DFT results

Crystal, Symmetry, Functional, Calculated band gap [eV], experimental value
tetragonal ordered Cd0.4Zn0.6Te, #119, HSE, 1.85, "Cd0.4Zn0.6Te (alloy, zinc blende, F-43m): optical gap 1.7 eV (film, direct; thermally evaporated, annealed at 400 C in Ar, UV-VIS-NIR spectroscopy)"
Cd5STe4, Imm2, SCAN+rVV10, 0.80, -